Computed values

## elementary step BH3* → BH2* + H* on the Ru(0001) surface precovered by 3.1 Me-amd nm⁻², 1.59 nm² cell, Me-amd: N,N'-dimethylacetamidinate
rev-vdW-DF2 results
remark: this method missed its lab check on clean surfaces' barriers; any barrier to entering the layer is left out
saddle-point energy with respect to the gaseous reactant: -2.46 eV